Calculated properties

1. MgO (magnesia), B-F pair (B<sub>Mg</sub>–F<sub>O</sub>), charge +2, atom: F with 5 Mg at 2.08 to 2.20 Å, part of the defect: HSE06 ΔSCF on r2SCAN geometries (remark: such values missed their lab check, which had only other elements) ΔE<sub>B</sub>(F 1s) relative to F_O (q = +1) -0.14 eV
2. β-Ga2O3 [C2/m], F on O's site next to In on Ga's site, charge +1, on the Ga site with 6 O at 1.94 to 2.07 Å and the O site with 3 Ga at 1.84 to 1.94 Å, atom: F with 2 Ga at 1.93 to 2.19 Å and 1 In at 2.23 Å, part of the defect: r2SCAN ΔSCF (remark: such values missed their lab check, which had only other elements) ΔE<sub>B</sub>(F 1s) relative to F_O (q = +1) 0.11 eV, F 1s BE shift due to initial-state effects, relative to the F-on-O defect at q = +1 0.11 eV, final-state component of the F 1s CLS (vs. F_O with q = +1) 0.00 eV
3. clean GaAs(110) surface, F atom (bonded to B; F-B 1.38 Å; one of 2 alike) of intact adsorbed BF3, surface coverage 0.74 nm⁻²: PBEsol ΔSCF on r2SCAN+rVV10 geometries (remark: not checked against measurements) chemical shift ΔE<sub>b</sub> of the fluorine 1s binding energy relative to fluorine bonded to boron in BF<sub>3</sub> vapour -3.96 eV
4. pristine (-111) facet of m-HfO<sub>2</sub>, F atom (in CF; bonded to C) of reacted CF2 (split into CF (on Hf and O) and F (on Hf)), surface coverage 0.76 nm⁻²: HSE06 ΔSCF on r2SCAN+rVV10 geometries (remark: not checked against measurements; other products may be lower) chemical shift ΔE<sub>b</sub> of the fluorine 1s binding energy relative to fluorine bonded to carbon in CF<sub>2</sub> vapour -3.23 eV
5. Si<sub>0.5</sub>Ge<sub>0.5</sub>(100)-p(2×2) (clean, asymmetric-dimer model), F atom (bonded to Si of the surface) of reacted BF3 (split into BF2 (on Ge) and F (on Si)), surface coverage 0.82 nm⁻²: HSE06 ΔSCF on r2SCAN+rVV10 geometries (remark: not checked against measurements; one random arrangement of the alloy; other products may be lower) chemical shift ΔE<sub>b</sub> of the fluorine 1s binding energy relative to fluorine bonded to boron in BF<sub>3</sub> vapour -4.60 eV
6. rhombohedral LAO [R-3c], F-vacancy pair (F<sub>O</sub>–V<sub>Al</sub>), charge -2, atom: F with 1 Al at 1.87 Å and 4 La at 2.53 to 2.78 Å, part of the defect: PBEsol ΔSCF on r2SCAN geometries (remark: such values missed their lab check, which had only other elements) ΔE<sub>B</sub>(F 1s) relative to F_O (q = +1) -1.02 eV
7. bare rutile SnO2(110), F atom (in C5HF6O2; bonded to C; one of 6 alike) of reacted hexafluoroacetylacetone (enol) (split into C5HF6O2 (on Sn) and H (on O)), coverage 0.78 per nm²: PBEsol ΔSCF on r2SCAN+rVV10 geometries (remark: not checked against measurements; other products may be lower) core-level F 1s binding-energy shift relative to F bonded to C in gaseous Hhfac, a mean over 6 such atoms -0.90 eV